{"formula": "gas-phase protolysis Rh(EtCp)(chd) + HCOOH → Rh(HCOO)(chd) + EtCpH", "case": "EtCpH: 1-ethylcyclopentadiene, chd: 1,3-cyclohexadiene", "xc": "PW6B95-D3(BJ)//ωB97X-D3(BJ)", "remark": "the same calculation in ωB97M-V missed its lab check on activation energies", "activation enthalpy ΔH‡ at 298 K for the singlet pathway from isolated reactants [kJ mol⁻¹]": 117.8}
{"formula": "the gas-phase abstraction Ir(cod)Cp + CH3 → Ir(cyclo[CH2CH2CHCHCH2CHCHCH])Cp + CH4", "case": "cod: 1,5-cyclooctadiene", "xc": "ωB97M-V//ωB97X-D3(BJ)", "remark": "this method missed its lab check on activation energies", "H(TS) − H(separated reactants) at 298 K on the doublet (S = 1/2) surface [kJ mol⁻¹]": 36.5}
{"formula": "gas-phase proton-transfer reaction Nb(CH3)3Cl2 + HI → Nb(CH3)2Cl2I + CH4", "xc": "PW6B95-D3(BJ)//ωB97X-D3(BJ)", "remark": "the same calculation in ωB97M-V missed its lab check on activation energies", "activation enthalpy ΔH‡ at 298 K for the singlet pathway from isolated reactants [kJ mol⁻¹]": 29.5}
{"formula": "gas-phase proton-transfer reaction Ti(CH3O)2Br2 + CH3OH → Ti(CH3O)3Br + HBr", "xc": "ωB97M-V//ωB97X-D3(BJ)", "remark": "this method missed its lab check on activation energies; the saddle lies below the separated products", "activation enthalpy ΔH‡ at 298 K for the singlet pathway from isolated reactants [kJ mol⁻¹]": 0.8}
{"formula": "gas-phase abstraction TiCpCl3 + SiCl3 → TiCpCl2 + SiCl4", "xc": "ωB97M-V//ωB97X-D3(BJ)", "remark": "this method missed its lab check on activation energies", "H(TS) − H(separated reactants) at 298 K on the doublet (S = 1/2) surface [kJ mol⁻¹]": -16.8}
{"formula": "gas-phase proton-transfer reaction InCl3 + HBr → InBrCl2 + HCl", "xc": "r2SCAN-D4//ωB97X-D3(BJ)", "remark": "the same calculation in ωB97M-V missed its lab check on activation energies; the saddle lies below the separated products", "activation enthalpy ΔH‡ at 298 K for the singlet pathway from isolated reactants [kJ mol⁻¹]": -37.6}
{"formula": "gas-phase proton-transfer reaction RhF5I + HI → RhF4I2 + HF", "xc": "r2SCAN-D4//ωB97X-D3(BJ)", "remark": "the same calculation in ωB97M-V missed its lab check on activation energies; spin-contaminated; a ground state's spin is unsure; a far lower saddle may exist", "ΔH‡ for the quartet channel at T = 298 K referenced to the isolated reactants [kJ mol⁻¹]": -54.4}
{"formula": "gas-phase proton-transfer reaction TaBr3Cl2 + HCl → TaBr2Cl3 + HBr", "xc": "CCSD(T)//ωB97X-D3(BJ)", "remark": "the same calculation in ωB97M-V missed its lab check on activation energies; its basis overbinds saddles with such heavy atoms, so the barrier is probably too low", "activation enthalpy ΔH‡ at 298 K for the singlet pathway from isolated reactants [kJ mol⁻¹]": 13.9}
{"formula": "the gas-phase protolysis Ga(C2H5)2Cl + HCl → Ga(C2H5)Cl2 + C2H6", "xc": "PBE0-D3(BJ)//ωB97X-D3(BJ)", "remark": "the same calculation in ωB97M-V missed its lab check on activation energies", "activation enthalpy ΔH‡ at 298 K for the singlet pathway from isolated reactants [kJ mol⁻¹]": 18.8}
{"formula": "gas-phase protolysis Ru(MeCp)2 + HCOOH → Ru(HCOO)(MeCp) + MeCpH", "case": "MeCpH: 1-methylcyclopentadiene", "xc": "ωB97M-V//ωB97X-D3(BJ)", "remark": "this method missed its lab check on activation energies; the saddle lies below the separated products", "activation enthalpy ΔH‡ at 298 K for the singlet pathway from isolated reactants [kJ mol⁻¹]": 177.2}
{"formula": "gas-phase protolysis WH2Cp2 + CH3CH2OH → WH2(CH3CH2O)Cp + CpH", "xc": "ωB97M-V//ωB97X-D3(BJ)", "remark": "this method missed its lab check on activation energies; part of the path wasn't followed, so the barrier may be higher", "activation enthalpy ΔH‡ at 298 K for the singlet pathway from isolated reactants [kJ mol⁻¹]": 149.6}
{"formula": "oxidative addition reaction RhCl(CO) + H2S → RhH(SH)Cl(CO) in the gas phase", "xc": "ωB97M-V//ωB97X-D3(BJ)", "remark": "this method missed its lab check on activation energies", "activation enthalpy ΔH‡ at 298 K for the singlet pathway from isolated reactants [kJ mol⁻¹]": -52.5}
{"formula": "protolysis reaction RuF5(g) + CH3CH(CH3)OH(g) → Ru(CH3CH(CH3)O)F4(g) + HF(g)", "xc": "PW6B95-D3(BJ)//ωB97X-D3(BJ)", "remark": "the same calculation in ωB97M-V missed its lab check on activation energies; the saddle lies below the separated products", "ΔH‡ for the quartet channel at T = 298 K referenced to the isolated reactants [kJ mol⁻¹]": -92.1}
{"formula": "SiH2I2(g) + Si(CH3)3(N(CH3)2)(g) → SiHI2N(CH3)2(g) + SiH(CH3)3(g)", "xc": "PW6B95-D3(BJ)//ωB97X-D3(BJ)", "remark": "not checked against measurements", "activation enthalpy ΔH‡ at 298 K for the singlet pathway from isolated reactants [kJ mol⁻¹]": 80.2}
{"formula": "the gas-phase abstraction SiCl(CH3)3 + CH3 → Si(CH3)3 + CH3Cl", "xc": "ωB97M-V//ωB97X-D3(BJ)", "remark": "this method missed its lab check on activation energies", "H(TS) − H(separated reactants) at 298 K on the doublet (S = 1/2) surface [kJ mol⁻¹]": 167.4}
{"formula": "gas-phase proton-transfer reaction Ta(CH3)3Cl2 + HCOOH → Ta(HCOO)(CH3)2Cl2 + CH4", "xc": "CCSD(T)//ωB97X-D3(BJ)", "remark": "the same calculation in ωB97M-V missed its lab check on activation energies; its basis overbinds saddles with such heavy atoms, so the barrier is probably too low", "activation enthalpy ΔH‡ at 298 K for the singlet pathway from isolated reactants [kJ mol⁻¹]": -0.7}
{"formula": "gas-phase proton-transfer reaction SiH2I2 + HN(CH3)2 → SiHI2N(CH3)2 + H2", "xc": "ωB97M-V//ωB97X-D3(BJ)", "remark": "this method missed its lab check on activation energies", "activation enthalpy ΔH‡ at 298 K for the singlet pathway from isolated reactants [kJ mol⁻¹]": 111.4}
{"formula": "gas-phase ligand metathesis of allyl(cyclopentadienyl)nickel with SiCl4 giving chloro(cyclopentadienyl)nickel and SiCl3CH2CHCH2", "xc": "r2SCAN-D4//ωB97X-D3(BJ)", "remark": "not checked against measurements", "Δ‡H at 298 K (triplet PES, referenced to separated reactants) [kJ mol⁻¹]": 140.0}
{"formula": "gas-phase proton-transfer reaction SiF3CH3 + HF → SiF4 + CH4", "xc": "CCSD(T)//ωB97X-D3(BJ)", "remark": "the same calculation in ωB97M-V missed its lab check on activation energies", "activation enthalpy ΔH‡ at 298 K for the singlet pathway from isolated reactants [kJ mol⁻¹]": 156.9}
{"formula": "gas-phase formation of TiClF3 and SiF(CH3)3 from TiF4 and SiCl(CH3)3 via ligand exchange", "xc": "PBE0-D3(BJ)//ωB97X-D3(BJ)", "remark": "not checked against measurements", "activation enthalpy ΔH‡ at 298 K for the singlet pathway from isolated reactants [kJ mol⁻¹]": 72.2}
{"formula": "gas-phase ligand exchange MoO2(acac)2 + Al(CH3)3 → MoO2(acac)(CH3) + Al(acac)(CH3)2", "case": "acac: acetylacetonate", "xc": "PBE0-D3(BJ)//ωB97X-D3(BJ)", "remark": "not checked against measurements", "activation enthalpy ΔH‡ at 298 K for the singlet pathway from isolated reactants [kJ mol⁻¹]": -18.7}
{"formula": "gas-phase proton-transfer reaction Ti(OH)Cl3 + H2O → Ti(OH)2Cl2 + HCl", "xc": "ωB97M-V//ωB97X-D3(BJ)", "remark": "this method missed its lab check on activation energies", "activation enthalpy ΔH‡ at 298 K for the singlet pathway from isolated reactants [kJ mol⁻¹]": 32.8}
{"formula": "the gas-phase protolysis Mo(CH2CHCH2)Cp(CO)2 + HBr → MoCpBr(CO)2 + CH3CHCH2", "xc": "r2SCAN-D4//ωB97X-D3(BJ)", "remark": "the same calculation in ωB97M-V missed its lab check on activation energies", "activation enthalpy ΔH‡ at 298 K for the singlet pathway from isolated reactants [kJ mol⁻¹]": 46.7}
{"formula": "the gas-phase ligand exchange MoO2Cl2 + GeH4 → MoH(O)2Cl + GeH3Cl", "xc": "ωB97M-V//ωB97X-D3(BJ)", "remark": "not checked against measurements", "activation enthalpy ΔH‡ at 298 K for the singlet pathway from isolated reactants [kJ mol⁻¹]": 119.7}
{"formula": "gas-phase reaction Hf(CH3O)3Cp + SiH(OSiH3)3 → Hf(Si(OSiH3)3)(CH3O)3 + CpH", "case": "second reactant: a molecular model of a hydride; surface modeled: silica", "xc": "PW6B95-D3(BJ)//ωB97X-D3(BJ)", "remark": "not checked against measurements; another of the model's groups binds in the highest saddle, which may lie too low", "activation enthalpy ΔH‡ at 298 K for the singlet pathway from isolated reactants [kJ mol⁻¹]": 223.8}
{"formula": "gas-phase oxygen transfer Rh(hfac)(CO) + N2O → RhO(hfac)(CO) + N2", "case": "hfac: hexafluoroacetylacetonate", "xc": "r2SCAN-D4//ωB97X-D3(BJ)", "remark": "the same calculation in ωB97M-V missed its lab check on activation energies; a far lower saddle may exist", "activation enthalpy ΔH‡ at 298 K for the singlet pathway from isolated reactants [kJ mol⁻¹]": 23.3}
{"formula": "gas-phase reaction Bi(iPr)3 → BiH(iPr)2 + propene", "xc": "r2SCAN-D4//ωB97M-V", "remark": "not checked against measurements", "enthalpy of activation, ΔH‡, at T = 298 K for one step [kJ mol⁻¹]": 195.0}
{"formula": "the gas-phase protolysis W(NH2)Cl5 + NH3 → W(NH2)2Cl4 + HCl", "xc": "CCSD(T)//ωB97X-D3(BJ)", "remark": "the same calculation in ωB97M-V missed its lab check on activation energies; its basis overbinds saddles with such heavy atoms, so the barrier is probably too low", "activation enthalpy ΔH‡ at 298 K for the singlet pathway from isolated reactants [kJ mol⁻¹]": 35.8}
{"formula": "gas-phase formation of RuH2(CO)3 and SiH3Cl from RuHCl(CO)3 and SiH4 via ligand exchange", "xc": "ωB97M-V//ωB97X-D3(BJ)", "remark": "not checked against measurements; the saddle lies below the separated products", "activation enthalpy ΔH‡ at 298 K for the singlet pathway from isolated reactants [kJ mol⁻¹]": 0.8}
{"formula": "gas-phase abstraction Sc(Me-amd)Cp2 + CH3 → Sc(CH3NC(CH2)NCH3)Cp2 + CH4", "case": "Me-amd: N,N'-dimethylacetamidinate", "xc": "PBE0-D3(BJ)//ωB97X-D3(BJ)", "remark": "the same calculation in ωB97M-V missed its lab check on activation energies", "H(TS) − H(separated reactants) at 298 K on the doublet (S = 1/2) surface [kJ mol⁻¹]": 24.8}
{"formula": "the gas-phase addition OsO4 + GeH4 → OsO2(GeH3O)(OH)", "xc": "ωB97M-V//ωB97X-D3(BJ)", "remark": "not checked against measurements", "activation enthalpy ΔH‡ at 298 K for the singlet pathway from isolated reactants [kJ mol⁻¹]": 67.0}
{"formula": "gas-phase protolysis Rh(EtCp)(cod) + HCl → Rh(cod)Cl + EtCpH", "case": "EtCpH: 1-ethylcyclopentadiene, cod: 1,5-cyclooctadiene", "xc": "PW6B95-D3(BJ)//ωB97X-D3(BJ)", "remark": "the same calculation in ωB97M-V missed its lab check on activation energies; the saddle lies below the separated products", "activation enthalpy ΔH‡ at 298 K for the singlet pathway from isolated reactants [kJ mol⁻¹]": 62.2}